## NbTa$_2$W$_5$ (space group Pm)
PBEsol results
atomic volume: 16.3 Å^3/atom